Computed values

r2SCAN+rVV10 predicts that (COS)2(CO2)9 (space group P-1) has a bulk modulus B of 9 GPa.

r2SCAN+rVV10 gives K3H(CO3) (space group R-3c) a bulk modulus B of 24 GPa.

r2SCAN+U predicts that Ba2Fe2O5 (space group P2_1) has a bulk modulus B of 85 GPa.

r2SCAN meta-GGA gives AgCu2O4 (space group C2/m) a bulk modulus B of 116 GPa.

r2SCAN+U predicts that Bi2Ti2O7 (space group Fd-3m) has a bulk modulus B of 190 GPa.

r2SCAN meta-GGA gives ordered LiSr2Mg0.5Zn1.5GaN4 (space group P1) a bulk modulus B of 105 GPa.

r2SCAN meta-GGA predicts that K3AgSn2O6 (space group P2_1) has a bulk modulus B of 36 GPa.

r2SCAN meta-GGA gives MgHfTaN3 (space group R3m) a bulk modulus B of 229 GPa.

r2SCAN meta-GGA predicts that Hf2VCrC3 (space group Cm) has a bulk modulus B of 203 GPa.

r2SCAN meta-GGA gives Mn4CoBi2 (space group I4/mcm) a bulk modulus B of 62 GPa.

r2SCAN+D4 predicts that AlSiTe3 (space group P-31m) has a bulk modulus B of 28 GPa.

r2SCAN meta-GGA predicts that Mg11GeSe8S4 (space group R-3m) has a bulk modulus B of 70 GPa.

r2SCAN+rVV10 gives MgZn2Al2Te6 (space group C2) a bulk modulus B of 37 GPa.

r2SCAN meta-GGA gives CdIr2S4 (space group Fd-3m) a bulk modulus B of 120 GPa.

r2SCAN meta-GGA predicts that Pd5AlSi (space group P4/mmm) has a bulk modulus B of 181 GPa.

r2SCAN meta-GGA gives TiFeB6 (space group Pmn2_1) a bulk modulus B of 265 GPa.

r2SCAN+U gives NiCrO4 (space group Cmcm) a bulk modulus B of 85 GPa.

r2SCAN meta-GGA gives Ni2CoSi (space group P4/mmm) a bulk modulus B of 232 GPa.

r2SCAN meta-GGA gives Pt8Sn (space group P-31m) a bulk modulus B of 251 GPa.

r2SCAN+rVV10 gives BAs (space group R3m) a bulk modulus B of 144 GPa. Experiment gives BAs (cubic, F-43m) a bulk modulus of 148 GPa.

r2SCAN meta-GGA predicts that TiGeTe (space group P4/nmm) has a bulk modulus B of 41 GPa.

r2SCAN+rVV10 gives CsTaW6S14 (space group P-6) a bulk modulus B of 34 GPa.

r2SCAN+U+rVV10 predicts that ilmenite-type ZnTiO3 (space group R-3) has a bulk modulus B of 199 GPa.

r2SCAN+U predicts that AcCuO3 (space group Pm-3m) has a bulk modulus B of 168 GPa.

r2SCAN+rVV10 gives GdAg12Cd5AlSn5Te12Se12 (space group C2) a bulk modulus B of 43 GPa.

r2SCAN meta-GGA gives MgCr2O7 (space group Pa-3) a bulk modulus B of 40 GPa.

r2SCAN meta-GGA predicts that Bi2Sn2O7 (space group Cc) has a bulk modulus B of 117 GPa.

r2SCAN meta-GGA gives Sr4Sb6O19 (space group Pn-3) a bulk modulus B of 112 GPa.

r2SCAN meta-GGA predicts that CaHfN2 (space group R-3m) has a bulk modulus B of 181 GPa.

r2SCAN+rVV10 gives Cs3Ga2BTe2S4 (space group C2/c) a bulk modulus B of 17 GPa.

r2SCAN+U predicts that Mn3In3TiSbO12 (space group R3) has a bulk modulus B of 157 GPa.

r2SCAN+rVV10 predicts that K3NbTeS3 (space group P1) has a bulk modulus B of 19 GPa.